Simulation summary

formula, symmetry, system, functional, remark, result
Pb2Se4SnZn, P2/m, -, r²SCAN, -, heat of formation -0.52 eV per atom
AlB2P2Sb, P3m1, -, revTPSS, -, heat of formation 0.04 eV per atom
In2CdF4, I4/mmm, -, r²SCAN+rVV10, without LO-TO splitting, highest optical phonon frequency at Γ 369 cm⁻¹
CuPd2Y3, P4/mmm, -, GGA-PBEsol, -, basal-plane ρλ 10.75 10⁻¹⁶ Ω m²; ρ × λ parallel to the c axis 18.03 10⁻¹⁶ Ω m²; Poisson's ratio (Hill) 0.335; longitudinal acoustic velocity (polycrystalline average) 4.330 km/s; v_t (polycrystal) 2.158 km/s; Θ_D (elastic) 263.2 K
Bi2GeSnTe5, R3m, -, r²SCAN+rVV10, -, lowest zone-centre optic mode frequency (negative when imaginary) 24.34 cm⁻¹
Co2FeZn, P4/mmm, -, GGA-PBEsol, -, heat of formation 0.00 eV per atom
As2CaMn2, P-3m1, "(0001)-plane biaxial strain: +3%, cell clamped out of plane", HSE, not the ground state, "maximum site-projected spin moment 4.636 μ_B; E_strain 18.32 meV atom⁻¹; average in-plane normal stress (+ tensile, − compressive) 3.969 GPa"
AgCuMgSnTe4, I-4, uniaxial strain ε = -1% along [001], HSE, -, volume 31.8 Å^3/atom
NiRhZn4, I4/mmm, -, r²SCAN+rVV10, -, volume 15.5 Å^3/atom
CoNbO3, R-3, -, HSE, -, heat of formation -2.13 eV per atom
InO6ScSnSr, R3, -, GGA-PBEsol, -, incompressibility 144 GPa
S2Sn5Te3, Cm, "(001)-plane biaxial strain: +2%, cell clamped out of plane", optB88-vdW, doubtful: the gap is so narrow that the bands may be crossed or inverted, calculated smallest direct gap 0.043 eV
NiPdPt8, P4/m, (001) in-plane biaxial strain of -0.8%, GGA-PBEsol, -, volume 14.5 Å^3/atom
AlInMg6, P4/mmm, -, PET-MAD-S 1.6 (machine-learned potential), -, incompressibility 44 GPa
HfP2Ti2Zr, I4mm, -, r²SCAN, without LO-TO splitting, highest optical phonon frequency at Γ 387 cm⁻¹
Al2Ir6Zn3Zr, Immm, (100) in-plane biaxial strain of +0.75%, HSE, -, calculated band-gap energy 0.00 eV